Computed values

Formula & Space group & Case & Functional & Remark & Calculated band gap with spin-orbit coupling, negative for an overlap [eV] \\
\hline
CsPbBi & Imm2, no. 44 & - & r2SCAN & - & 0.41 \\
LaAlH$_6$ & R$\bar{3}$m, no. 166 & temperature: 300, doping: 19 & r²SCAN's bands with HSE06's correction to the gap (with spin-orbit coupling) & - & 3.38 \\
TlSe-type thallium indium diselenide & - & temperature: 600, doping: 19 & r²SCAN's bands with HSE06's correction to the gap (with spin-orbit coupling) & - & 0.88 \\
Sr2CaMgSn2 & P-4m2 & temperature: 300, doping: 20 & r2SCAN & - & 0.34 \\
potassium diselenide & Cmce, no. 64 & temperature: 600, doping: 21 & r2SCAN & - & 1.82 \\
KCdAs & P4/nmm & temperature: 300, doping: 20 & r²SCAN's bands with HSE06's correction to the gap (with spin-orbit coupling) & - & 0.81 \\
hafnium disulfide & R$\bar{3}$m, no. 166 & temperature: 600, doping: 21 & r²SCAN's bands with HSE06's correction to the gap (with spin-orbit coupling) & - & 1.77 \\
NaBiSe$_2$ & R$\bar{3}$m, no. 166 & temperature: 300, doping: 20 & r²SCAN's bands with HSE06's correction to the gap (with spin-orbit coupling) & - & 1.10 \\
NaGeAs & R3m, no. 160 & temperature: 900, doping: 20 & r²SCAN's bands with HSE06's correction to the gap (with spin-orbit coupling) & - & 0.75 \\
Nd$_3$LuN$_4$ & P4/mmm, no. 123 & temperature: 600, doping: 20 & r2SCAN & 4f levels left out & 0.05 \\
ordered LaAs$_{0.25}$P$_{0.75}$ & Pm$\bar{3}$m, no. 221 & temperature: 300, doping: 20 & PBEsol & - & -0.09 \\
SnSeS & P21/m & temperature: 600, doping: 20 & r²SCAN's bands with HSE06's correction to the gap (with spin-orbit coupling) & - & 1.42 \\